Within harmonic transition-state theory on r2SCAN+rVV10//rev-vdW-DF2, the step in which adsorbed CCHO and adsorbed O react to give adsorbed CCO and adsorbed OH on Mo(111) (remark: the same calculation in rev-vdW-DF2 missed its lab check on barriers) is found to have a log10 of the site-normalized forward rate constant in s⁻¹ at unit coverages, 200 °C of 0.5, a log10 of the site-normalized forward rate constant in s⁻¹ at unit coverages, 300 °C of 2.7, a log10 of the site-normalized forward rate constant in s⁻¹ at unit coverages, 400 °C of 4.2 and a 300 °C reverse rate constant per site at unit coverages, log10(k/s⁻¹) of 4.6.
the cleavage of adsorbed CH3NC(CH3)(O)NCH3 into a surface-bound N,N'-dimethylacetamidinate ligand and one oxygen adatom on Ru(0001) (Me-amd: N,N'-dimethylacetamidinate) was studied in harmonic transition-state theory on rev-vdW-DF2 (remark: this method missed its lab check on barriers), where its log10 kf(200 °C) in s⁻¹ equals 9.2, its log10 kf(300 °C) in s⁻¹ equals 10.0, its log10 kf(400 °C) in s⁻¹ equals 10.5 and its 300 °C reverse rate constant per site at unit coverages, log10(k/s⁻¹) equals -2.4.